According to SOGGA, Al2GaBN4 (I-4, #82) ((001)-plane biaxial strain: -3%) has a calculated smallest direct gap of 3.080 eV.